PET-OMAD-S (machine-learned potential) predicts that yttrium replacing molybdenum in D019 MoIr3 (site fraction 1/6) has a substitution energy of -0.42 eV.
HSE06 predicts that antimony replacing sulfur (site 3 of 7) in Cd4HgZn2S7 (Cm, No. 8) (site fraction 1/21) (remark: doubtful: it includes the strain energy of another functional's geometry) has a substitution energy of 2.81 eV.
HSE06+D3(BJ) gives Ru substituting for Ga in GaS (R-3m) (1 in 14) (remark: doubtful: it includes the strain energy of another functional's geometry) a substitution energy of 2.62 eV.
HSE06 predicts that nitrogen replacing sulfur in Pd3In2S2 (R-3m, No. 166) (site fraction 1/8) has a substitution energy of 2.71 eV.
PET-OMAD-S (machine-learned potential) predicts that indium replacing tin (site 2 of 4) in ordered Sn0.5Ge0.0625Si0.4375 (P-4, No. 81) (site fraction 1/16) has a substitution energy of 0.26 eV.
r²SCAN predicts that gold replacing titanium in anatase TiO2 (I4_1/amd, No. 141) (site fraction 1/10) has a substitution energy of 11.87 eV.
PET-MAD-S 1.6 (machine-learned potential) predicts that bromine replacing sulfur in AgCuS (Cmcm, No. 63) (site fraction 1/8) has a substitution energy of 0.76 eV.
PBEsol gives Zn substituting for Pt in ScPtGe (Pnma) (1 in 8) a substitution energy of 1.65 eV.
PBEsol gives chlorine replacing selenium (site 1 of 2) in Zr6C2NSe3 (C2/m, No. 12) (site fraction 1/9) a substitution energy of 0.33 eV.
HSE06 gives palladium replacing aluminum in Ti3AlC (R-3m, No. 166) (site fraction 1/7) a substitution energy of -0.46 eV.
r²SCAN gives Mg substituting for Zn in zinc-blende ZnS (F-43m) (1 in 16) a substitution energy of -1.24 eV.
PET-OMat-S (machine-learned potential) gives arsenic replacing sulfur (site 1 of 3) in Ag2CdSiS4 (Pmn2_1, No. 31) (site fraction 1/16) a substitution energy of 1.63 eV.
PBEsol predicts that silicon replacing bismuth in Ti3Bi (Pm-3n, No. 223) (site fraction 1/8) has a substitution energy of -1.43 eV.
MS-PBEl gives sulfur replacing silicon in Mg2Si (Fm-3m, No. 225) (site fraction 1/16) (remark: doubtful: it includes the strain energy of another functional's geometry) a substitution energy of -0.82 eV.
PBEsol predicts that In substituting for Ga (9-fold site) in Nb5Ga4 (P63/mcm) (1 in 16) has a substitution energy of 1.05 eV.
WC gives lithium replacing sodium (next to 4 F and 2 H) in Na4HF3 (Pm-3m, No. 221) (site fraction 1/16) (remark: doubtful: it includes the strain energy of another functional's geometry) a substitution energy of -0.18 eV.
r2SCAN+SOC gives Pb substituting for In (site 1 of 2) in Y9In3O2 (P-3m1) (1 in 6) (remark: doubtful: it includes the strain energy of another functional's geometry) a substitution energy of 0.18 eV.
OFR2 predicts that Ca substituting for Sr (12-fold site) in Sr9In3O2 (P-3m1) (1 in 18) (remark: doubtful: it includes the strain energy of another functional's geometry) has a substitution energy of -0.09 eV.
HSE06 predicts that chlorine replacing bromine in RbKPdBr4 (Pmmm, No. 47) (site fraction 1/16) has a substitution energy of -0.25 eV.
vdW-DF-cx predicts that Co substituting for Hg in β-HgS (F-43m) (1 in 16) (remark: doubtful: it includes the strain energy of another functional's geometry) has a substitution energy of 0.59 eV.
r²SCAN gives bismuth replacing phosphorus in Ag3PSe4 (Pmn2_1, No. 31) (site fraction 1/4) a substitution energy of 0.69 eV.
PBEsol predicts that gallium replacing lead (site 1 of 6) in Pb6SSe2Te3 (P3m1, No. 156) (site fraction 1/18) has a substitution energy of 1.02 eV.
r²SCAN gives gallium replacing zinc (site 2 of 2) in Sr2AuZn3 (Fmmm, No. 69) (site fraction 1/18) a substitution energy of -0.45 eV.
PET-OMAD-S+D3(BJ) (machine-learned potential) predicts that phosphorus replacing selenium (site 4 of 4) in ordered In0.375Ga0.625Te0.5Se0.5 (Pm, No. 6) (site fraction 1/8) has a substitution energy of 1.09 eV.